DFT results

Compound	Symmetry	Case	Method	Remark	Result
Al<sub>2</sub>CS(11-20) surface	R3m, no. 160	slab thickness = 3.5 Å	DFT-PBEsol	doubtful: it includes the strain energy of another functional's geometry	surface formation energy 0.8 J m-2
ordered CsMg<sub>0.5</sub>Zn<sub>0.5</sub>F<sub>3</sub>	Fm-3m, no. 225	substitutional lithium on the zinc site, substitution level 1/4	DFT-PBEsol	-	net spin magnetisation per cell 1 μB; largest local magnetic moment (spin contribution) 0.062 μB
HfSn3O8	C222	-	BLYP	-	computed largest eigenvalue gap in the neighborhood of the Fermi level 2.373 eV; computed HOMO-LUMO gap 2.373 eV
ordered Ge<sub>0.7</sub>Si<sub>0.3</sub>	Cm, no. 8	substitutional arsenic on the silicon site (site 2 of 3), substitution level 1/9	DFT (LDA)	-	substitutional energy 0.6 eV
LaYAl<sub>6</sub>(11-20) surface	P-6m2, no. 187	slab thickness = 9.6 Å	SevenNet-l3i5 (machine-learned potential)	-	surface formation energy 0.8 J m-2
PtNiGe2	Pmc21	(010) surface, 11.9 Å film	PW91	doubtful: it includes the strain energy of another functional's geometry	surface formation energy 1.7 J m-2
Al3InGa2As6	P1	-	PBE+D3	-	computed VBM–CBM gap 1.0 eV
CsNaF<sub>3</sub>	Pm-3m, no. 221	-	DFT-PBE	-	formation enthalpy -2.1 eV atom⁻¹
Ir3Ge7-type Mo<sub>3</sub>Sb<sub>7</sub>	-	substitutional tin on the antimony site (7-fold site), dopant: Sn, 3.57%	DFT-r2SCAN	-	lattice parameter a 9.622 Å; mean dopant-site bond length (CN = 7) 2.972 Å; relative change in volume per atom 0.042 %
Ga<sub>2</sub>AlP<sub>2</sub>Sb	P3m1, no. 156	-	PW91	doubtful: it includes the strain energy of another functional's geometry	formation enthalpy -0.3 eV atom⁻¹
NiAl3	R-3m	(11-20) surface, 4.2 Å film	vdW-DF-cx	-	E<sub>vac</sub> − E<sub>F</sub> 4.2 eV
Ga4AlPAs4	Imm2	(100) surface, 4.0 Å film	DFT-r2SCAN	-	ionization potential (IP) 5.6 eV